{"compound": "a 5-layer stack of WS2 in AbA BaB AcA CaC AcA stacking", "system": "sites lettered from the bottom, anions in capitals", "method": "HSE06-D3(BJ) on r2SCAN+rVV10 geometries", "remark": "not checked against measurements", "electrostatic potential jump from the vacuum below to the vacuum above [mV]": -50.0, "out-of-plane 2D polarization (positive upward) [pC/m]": -0.443}